First-principles data

trigonal BaW2O6 (space group P-31m, #162) by PET-OMAD-S (machine-learned potential) → lowest zone-center optical phonon frequency (negative if imaginary) 69.23 cm-1